At the HSEsol level, ZnCuSn₂O₆ (#146) shows a computed band gap of 0.00 eV.
At the GGA-PBEsol level, Sr4SiGeO8 (Pc) shows a formation energy of -2.85 eV/atom.
At the HSE level, a (101̄1)-oriented film of W₃Te₄ (around 14 angstroms thick, outermost tellurium swapped out for selenium) shows a computed band gap of 0.00 eV.
At the DFT-LDA level, an atomically thin sheet of TiCr₃Te₈ (#166) (1L nanosheet) shows a work function of 5.33 eV.
According to r²SCAN, Mg₂Lu Laves phase has a volume of 24.7 Å³/atom.
At the SOGGA level, La₃Pd₂CuAl₃(101̄0) (#189) (18.8 Å slab) shows a work function of 2.57 eV.
At the GGA-PBEsol level, a neutral Ga interstitial in Ga3Al4P2As5 (R3m) (56-atom cell, from the pure elements) (remark: doubtful) shows a formation energy of 2.61 eV.
At the r²SCAN level, the (110) surface of YAg2In (Fm-3m) (4.9 Å film) shows a work function of 3.75 eV.
According to GGA-PBEsol, Zr₅Ta₃C₄ (#8) has a volume of 15.5 Å³/atom.
According to PET-OMAD-S (machine-learned potential), CsLuTe₂ (#166) (remark: without LO-TO splitting) has a highest zone-center phonon frequency of 127 cm-1.
According to HSE, Nb₄B₇C (#187) has a bulk modulus of 296 GPa.
According to r2SCAN+rVV10, a neutral Pt vacancy (V_Pt) in CoPtNi₂ (#123) (32 atoms/cell) has a density of states within about 0.4 eV of the Fermi level of 0.961 states/eV per atom, a spin polarisation near the Fermi level of -71.96 %, a net spin moment of the cell of 32.42 μB and a largest spin moment on one atom of 2.183 μB.
At the AM05 level, Rh₂CuAl₈(010) (#12) (6.8 Å slab) shows a surface energy of 1.41 J/m2.
At the r²SCAN level, a neutral Te-on-Bi antisite in LiGeBiTe3 (P3m1) (24-atom cell, from the pure elements) shows a formation energy of 1.58 eV.
According to BLYP, the (110) surface of SrCa2Zn3 (P4/mmm) (7.8 Å film) has a work function of 1.40 eV.
At the HSE level, an Y substitutional on Sr (Y_Sr) in K2NiF4-type SRO214 (1-in-10 replacement) (remark: doubtful: this method may have relaxed the cell to another structure than the given one) shows a density of states within about 0.4 eV of the Fermi level of 0.279 states/eV per atom.
According to GGA-PBEsol, the (101) surface of MgZr4Cu (P4/mmm) (12.1 Å film) has a density of states within about 0.2 eV of the Fermi level of 1.003 states/eV per atom.
At the GGA-PBEsol level, CdZn₂Se₂Te(112̄0) (#156) (6.3 Å slab) shows a computed smallest direct gap of 1.700 eV.
According to r2SCAN+rVV10, a neutral Hg vacancy (V_Hg) (site 3 of 3) in Hg₃Zn₅S₈ (#6) (vs. pure elements, 32 atoms/cell) has a formation energy of 2.69 eV.
At the r²SCAN level, a neutral He interstitial defect (Heᵢ) in La₂Zn₅Al₃ (#115) (vs. pure elements, 30 atoms/cell) shows a formation energy of 1.84 eV.
At the HSE level, Cd₄TeS₂Se (#8) shows a computed band gap of 1.32 eV.
According to r2SCAN+SOC, a Si substitutional on S (Si_S) (3-fold site) in chalcostibite copper antimony disulphide (1-in-16 replacement) (remark: doubtful) has a substitution energy of 2.47 eV.
According to r²SCAN, neutral antisite S on the P sublattice (S_P) in CsVP₂S₇ (#5) (33 atoms/cell) (remark: doubtful) has a computed widest gap near the Fermi level of 0.365 eV.
According to PET-OMAD-S (machine-learned potential), LiAgSc₂Se₄ (#82) has a bulk modulus of 40 GPa.
According to DFT-LDA, Ir substituting for Co in CoPd5 (R32) (1 in 4) has a density of states within about 0.4 eV of the Fermi level of 1.563 states/eV per atom, a spin polarisation near the Fermi level of -30.96 %, a net spin moment of the cell of 12.62 μB and a largest spin moment on one atom of 2.094 μB.
According to GGA-PBEsol, La2Au3CuAl4 (P-4m2) has a density of states within about 0.4 eV of the Fermi level of 0.560 states/eV per atom.
At the GGA-PBEsol level, Si substituting for Al in Cs2LiAlCl6 (Fm-3m) (1 in 4) shows a substitution energy of 3.23 eV.
According to PET-OMAD-S (machine-learned potential), Nb₂CN (#156) has a volume of 11.0 Å³/atom.
At the optPBE-vdW level, a Se substitutional on O (Se_O) in Sr₄IrO₆ (#167) (1-in-24 replacement) (remark: doubtful: it includes the strain energy of another functional's geometry) shows a substitution energy of 3.53 eV.
According to vdW-DF-C09, the (110) surface of TiO2-II (Pbcn) (3.5 Å film) has an electron affinity of 4.28 eV. Experiment gives TiO2 (phase not stated) an electron affinity of 4.8 eV (single crystal, (110) face, derived from measured work function minus bulk Fermi level depth, UPS and conductivity).
According to GGA-PBEsol, a Ca substitutional on Sr (Ca_Sr) in SrNiSn₃ (#107) (1-in-5 replacement) has a substitution energy of 0.36 eV.
At the HSE level, Lu substituting for Y (site 2 of 4) in Y4CuSn8 (Pmm2) (1 in 8) (remark: doubtful) shows a density of states within about 0.4 eV of the Fermi level of 0.296 states/eV per atom.